Computed values

monoclinic TaRe$_{2}$S$_{3}$Se$_{3}$ in Cm, no. 8
functional: N12
remark: doubtful: it includes the strain energy of another functional's geometry
formation energy: -0.58 eV per atom

monoclinic Fe$_{3}$Pd$_{8}$ in C2/m, no. 12
functional: SevenNet-l3i5 (machine-learned potential)
formation energy: -0.06 eV per atom

Pd3Cu3Ga2 in Pmmm
functional: r2SCAN+SOC
formation energy: -0.37 eV per atom

trigonal VZrPtSe$_{6}$ in P3m1, no. 156
functional: rev-vdW-DF2
formation energy: -0.78 eV per atom

tetragonal La$_{3}$ZnN in P4/mmm, no. 123
functional: WC
formation energy: -0.72 eV per atom

tetragonal Ba$_{2}$P$_{2}$O$_{5}$ in P4/mmm, no. 123
functional: HSE06
remark: doubtful: it includes the strain energy of another functional's geometry
formation energy: -1.76 eV per atom

trigonal Hf$_{2}$SSe$_{3}$ in P3m1, no. 156
functional: r2SCAN+D3(BJ)
formation energy: -1.64 eV per atom

tetragonal Zr$_{2}$PdNi$_{3}$In$_{2}$ in P$\bar{4}$m2, no. 115
functional: BLYP
formation energy: -0.43 eV per atom

La2Ni4RhB4 in Fmmm
functional: r2SCAN
formation energy: -0.46 eV per atom

tetragonal CaLaSeS in P4mm, no. 99
functional: HSE06
formation energy: -2.21 eV per atom

monoclinic Ru$_{2}$As$_{3}$P in Pm, no. 6
functional: r2SCAN
formation energy: -0.51 eV per atom

monoclinic ZrGe$_{2}$Si$_{3}$N$_{8}$ in Cc, no. 9
functional: PBEsol
formation energy: -0.84 eV per atom

rhombohedral Cd$_{3}$ZnS$_{4}$ in R$\bar{3}$m, no. 166
functional: PBEsol
formation energy: -0.55 eV per atom

trigonal PbZn$_{5}$Te$_{6}$ in P3m1, no. 156
functional: PBEsol
formation energy: -0.33 eV per atom

rhombohedral K$_{3}$RbPbP$_{2}$ in R3m, no. 160
functional: r2SCAN
formation energy: -0.20 eV per atom

trigonal BaTiO$_{3}$ (barium titanium oxide) in P3m1, no. 156
functional: r2SCAN
formation energy: -2.88 eV per atom
expt.: BaTiO3 (P4mm): formation enthalpy = -1659.8 kJ/mol (298 K)

NaRbLa2O4 in P-6m2
functional: r2SCAN
formation energy: -2.87 eV per atom

triclinic Si$_{2}$S$_{3}$Se in P1, no. 1, ordered, space group P1
functional: r2SCAN+D3(BJ)
formation energy: -0.73 eV per atom

BaSrCa2Zn2N4 in Amm2
functional: r2SCAN
formation energy: -0.68 eV per atom

InPd2SnBi in C2/m
functional: r2SCAN
formation energy: -0.35 eV per atom

monoclinic La$_{3}$B$_{2}$C$_{2}$As$_{2}$ in C2/m, no. 12
functional: LDA
remark: doubtful: it includes the strain energy of another functional's geometry
formation energy: -0.44 eV per atom

CrMoFe2As4 in Pm
functional: vdW-DF2
remark: doubtful: it includes the strain energy of another functional's geometry
formation energy: 0.07 eV per atom

B2 LaIn
functional: HSE06
formation energy: -0.63 eV per atom

orthorhombic NbCuAl in Imma, no. 74
functional: r2SCAN
formation energy: -0.37 eV per atom

Sr2Co3Ag4 in Fmmm
functional: HSE06
remark: not the ground state; doubtful
formation energy: -0.07 eV per atom

SnReMoS6 in P3m1
functional: rev-vdW-DF2
formation energy: -0.44 eV per atom

rhombohedral Sc$_{4}$MnPd$_{2}$Zn in R$\bar{3}$m, no. 166
functional: PBEsol
formation energy: -0.49 eV per atom

rhombohedral Al$_{2}$PbZrO$_{6}$ in R3, no. 146
functional: PBEsol
formation energy: -2.73 eV per atom

tetragonal CaInZnSi$_{2}$ in I$\bar{4}$m2, no. 119
functional: LDA
formation energy: -0.15 eV per atom

monoclinic HfZrTi$_{2}$C$_{2}$N$_{2}$ in C2/m, no. 12
functional: HSE06
formation energy: -1.38 eV per atom

monoclinic Ta$_{2}$SiGe$_{3}$ in C2, no. 5
functional: r2SCAN
formation energy: -0.20 eV per atom

trigonal Mo$_{3}$Ir$_{2}$NiSi$_{3}$ in P3m1, no. 156
functional: BEEF-vdW
formation energy: 0.07 eV per atom